Computed values

We ran HSE06 on r2SCAN geometries on a Ga atom (bonded to 4 O; 3.79 Å from the defect) at an O vacancy holding one H (charge -1; as H on metal; the missing O was bonded to 2 In, 1 Ga and 1 Zn; nearest metals In at 1.9 Å, Ga at 1.9 Å, Zn at 2.0 Å, In at 2.7 Å and Ga at 3.6 Å) in amorphous InGaZnO4 generated with a cooling rate of 270 K/ps (remark: such values missed their lab check; a learned potential made the glass; it may ionize in a larger cell; metals trap two of the electrons, and in HSE06 such forms are almost never as stable as charge +1) and found that its NQCC C_Q for Ga-71 is -16.9 MHz.